Calculated properties

compound	symmetry	system	theory	result
F₆LiRu	P312, No. 149	+1% biaxial strain parallel to (11-20)	HSE06	lattice parameter along the a axis 4.984 Å; cell length c 4.703 Å; ρ_calc 3.674 g/cm3; average nearest-neighbor distance 1.886 Å; minimum distance from Ru to its nearest neighbors 1.856 Å; largest Ru–ligand distance in the first coordination shell 1.857 Å
AsCuGa₂Te₂	I-4m2, No. 119	-	r2SCAN	lattice parameter along the a axis 4.162 Å; cell length c 17.83 Å; ρ_calc 5.733 g/cm3; average nearest-neighbor distance 2.517 Å